DFT results

We ran r2SCAN+rVV10 on the (12-1) surface of Ag2Sn2Te3 (space group P21/c) (remark: perhaps lowered by a distortion) and found that its surface energy is 0.38 J/m2. When BaY3Te4 (space group R-3m) is calculated with DFT (r2SCAN), the ratio of the second-greatest to the greatest of the three principal plasma energies is 1, the share of sunlight that a flat surface absorbs is 50 %, the transmittance of daylight through a film 200 nm thick is 8 %, the plasmonic quality −ε1/ε2 at 555 nm is 0.00, the reflectance at 555 nm is 8 % and the contrast of the reflectance between polarisations at 555 nm is 1 points. We ran r2SCAN+U on the copper cobalt aluminum oxide Cu₃CoAl₂O₆ (space group P6₃/mcm) and found that its net moment is 0.00 μB/atom. We ran DFT (r2SCAN) on BOF(0 1 2) (space group Pnma) and found that its surface energy is 0.09 J/m2. We ran DFT (r2SCAN) on a (0 0 1) slab of hafnium nickel oxide Hf₃NiO (space group Cmcm) (spin polarization neglected) and found that its work function is 3.21 eV. We ran DFT (r2SCAN) on Se5S (space group C2) and found that its computed band gap is 1.52 eV. When ordered GeSb₀.₅As₁.₅ (space group Pbam) is calculated with r2SCAN+rVV10, the volume is 25.1 Å³/atom. When the gold tantalum oxide AuTa₃O₈ (space group Ibam) is calculated with hybrid DFT (HSE06), the computed least direct gap is 2.70 eV. When TiNb2B (space group Cmcm) (spin-orbit: if heavy) is calculated with anisotropic Eliashberg theory in r2SCAN, the superconducting temperature by anisotropic Eliashberg theory in r2SCAN, with any correction for spin-orbit coupling is 11.3 K. We ran DFT-PBEsol on the titanium vanadium carbide TiVC₂ (space group Pmmn) and found that its logarithmic mean energy of the phonons that couple is 36.7 meV, its London penetration depth without defects is 51 nm, its coherence length without defects is 57 nm, its spread of the superconducting gap over the Fermi surface is 64 % and its product of λ and the phonons' mean square energy is 1391 meV². When Ti5ON4 (space group I4/m) is calculated with DFT (r2SCAN), the net moment is 0.00 μB/atom. When SrBi2Ti2Nb2O12 (space group P-4m2) is calculated with r2SCAN, for the best-conducting or the mean polarisation, the energy of the lowest plasmon for the best-conducting or the mean polarisation is 1.81 eV. We ran hybrid DFT (HSE06) on ordered Cd₀.₂Zn₀.₈O (space group P4̄m2) and found that its volume is 12.7 Å³/atom. When the zinc rhodium selenide ZnRh₂Se₄ (space group Fd3̄m) is calculated with DFT (r2SCAN), the bulk modulus is 95 GPa. We ran DFT (r2SCAN) on Mg₂Fe₃GeSi₂N₈ (space group P1) and found that its bulk modulus is 181 GPa. When Ag5(PO4)Se (space group P4/nmm) is calculated with r2SCAN+rVV10, the bulk modulus is 78 GPa.